Computed values

Compound, System, Functional, Co-C distance at the transition state (a bond that the reaction breaks) [Å], Lower bound on the transition state's imaginary frequency [cm-1]
bare Mo(110), "reaction CoCp(CO)2 → Co(C5H5)(CO)* + CO* (dissociative adsorption), 1.12 nm² cell", r²SCAN+rVV10, 2.31, 137